Task: estimate the HSE06 ΔSCF on r2SCAN+rVV10 geometries result for a B atom (bonded to 3 Cl, and to O of the surface) of intact adsorbed BCl3 on OH-terminated AlN(0001) with H2O replacing OH on one in four of the top Al atoms (1.00 nm⁻² coverage) (remark: its lab check passed, but had no case like this; the slab has an unscreened polarization field; the surface is metastable, as it has a lower form; the slab's own field lowers the top's lines by roughly 0.55 eV against the substrate's; a bond of the surface opens).
Answer: B 1s binding energy (referenced to the vacuum level of the adsorbate-free surface, calibrated to one measured line) 197.46 eV

Task: estimate the HSE06 ΔSCF on r2SCAN+rVV10 geometries result for a B atom (in B2H6; bonded to 3 H, and to O of the surface) of reacted B2H6 (rearranged) on hydroxyl-covered monoclinic HfO2(001) with a bridging OH density of 7.6 × 10¹⁴ cm⁻² (0.95 nm⁻² coverage) (remark: its lab check passed, but had no case like this; other products may be lower).
Answer: B 1s binding energy (referenced to the vacuum level of the adsorbate-free surface, calibrated to one measured line) 194.83 eV